With r²SCAN, we obtain for Ta3GeAs5 in C2 a B$_{0}$ of 151 GPa.
Calculations on tetragonal ordered Sr$_{0.25}$Ca$_{0.75}$RhSn in No. 107 with GGA-PBEsol yield a B$_{0}$ of 60 GPa.
Calculations on SrAg2Zn in R3m with GGA-PBEsol yield a B$_{0}$ of 46 GPa.
Calculations on Na2InBiI6 in R3, No. 146 with PET-OMAD-S (machine-learned potential) yield a B$_{0}$ of 14 GPa.